DFT results

At the DFT-r2SCAN level, MnNi4Au in F-43m shows a net magnetization of 1.0 Bohr magnetons per atom.
At the r²SCAN+U level, Ba2CoO4 in Pnma shows a net magnetization of 0.0 Bohr magnetons per atom.
According to DFT-r2SCAN, FeCoNi2 in I4/mmm has a net magnetization of 1.5 Bohr magnetons per atom.
According to r²SCAN+U, Li3Ni(CO3)(PO4) in P21/m has a net magnetization of 0.0 Bohr magnetons per atom.